At the DFT (PBE) level, a freestanding sheet of antimony triiodide (SbI3) shows an electron affinity of 4.17 eV.